{"formula": "GaNi₂Se₃", "sg": "Cc", "xc": "r2SCAN", "3d orbital population per Ni atom (occupied states)": 8.7, "Ni 3d-band center vs. E_F (occupied states) [eV]": -2.27, "4s orbital population per Ga atom (occupied states)": 1.1, "Ga 4s-band center vs. E_F (occupied states) [eV]": -7.95, "4p orbital population per Ga atom (occupied states)": 1.7, "4p orbital population per Se atom (occupied states)": 4.6}